Computed values

Q: What does DFT-PBEsol give for perovskite CaTiO3 with 4 K for Ca and 4 Nb for Ti in 8 formula units (one quasi-random cell, stress-free, space group P1) (remark: not checked against measurements)?
A: The ω_max(Γ) (optical modes, 40-atom cell, no LO-TO splitting) is 878 cm^-1.